Computed values

Formula; Symmetry; Case; Method; Typical As–As NN distance [Å]; Typical separation of As from its nearest Ir neighbour [Å]; Typical Ir–Ir NN distance [Å]
Ir; Fm-3m; randomly distributed As_Ir substitutional defects, concentration of 12.0 per 100 host sites; DFT-PBEsol; 3.02; 2.56; 2.68